The (001) surface of Ni8Ga2Sb in C2/m (16.4 Å film) was studied in hybrid DFT (HSE06) (remark: doubtful: it includes the strain energy of another functional's geometry), where its surface energy equals 2.0 J/m².